DFT results

HISS predicts that the Si_C defect near the polar-face SiO2/4H-SiC interface (site bound to 4 Si in 4H-SiC, 1.1 Å from interface 1, where its (0001) silicon face meets SiO2) (remark: one site in one model; the same calculation in HSE06 missed its lab check) has a (+2/+1) charge transition level above the VBM of 4H-SiC of 0.10 eV and a (+1/0) charge transition level above the VBM of 4H-SiC of 0.30 eV.
HISS gives an O vacancy near the interface of Al2O3 on 4H-SiC(0001) (3.1 Å into the amorphous Al2O3 from interface 2, the C face, (000-1), of 4H-SiC against Al2O3, at a site bonded to 3 Al) (remark: one site in one model; a nearby site is lower; a lower state of another sort isn't counted; the same calculation in HSE06 missed its lab check) a (+1/0) charge transition level above the VBM of 4H-SiC of 1.96 eV.